DFT results

r2SCAN gives PdTl2ClBr3 (Amm2, No. 38) a reciprocal of the direction-averaged inverse hole effective mass of 0.551 m_0.
optB88-vdW predicts that Mn2SrF6 (P-31m, No. 162) (remark: doubtful) has a reciprocal of the direction-averaged inverse hole effective mass of 5.491 m_0.
TASK gives Th2NAsO (P2/m) a reciprocal of the direction-averaged inverse hole effective mass of 0.772 m_0.
LDA gives Mn2PbCl6 (P-31m, No. 162) (remark: doubtful) a reciprocal of the direction-averaged inverse hole effective mass of 1.254 m_0.